HISS gives an Al vacancy in the near-interface region of SiO2 on polar-face Al0.25Ga0.75N (in Al0.25Ga0.75N, 3.9 Å from interface 2 (Al0.25Ga0.75N (000-1), N face, against SiO2), 4 N neighbours) (remark: one site in one model; a metastable level in HSE06; not converged with the cell's size; the same calculation in HSE06 missed its lab check) a (-1/-2) charge transition level above the VBM of Al0.25Ga0.75N of 2.10 eV.
TASK gives nitrogen vacancy near the Al2O3/Al0.25Ga0.75N(0001) interface (6.1 Å into the Al0.25Ga0.75N from interface 2 (N-face (000-1) Al0.25Ga0.75N against Al2O3), site bonded to 4 Ga) (remark: one site in one model; a metastable level in HSE06; not converged with the cell's size; the same calculation in HSE06 missed its lab check) a (+3/+2) charge transition level above the VBM of Al0.25Ga0.75N of 0.48 eV.
TASK gives an N vacancy with added 2 H near the interface of Si3N4 on the polar faces of Al0.25Ga0.75N (1.2 Å into the amorphous Si3N4 from interface 1, the metal face, (0001), of Al0.25Ga0.75N against Si3N4) (remark: one site in one model; the glass itself may hold the carrier; the defect moves or rebonds away from this site; the same calculation in HSE06 missed its lab check) a (+3/+1) charge transition level above the VBM of Al0.25Ga0.75N of 0.95 eV.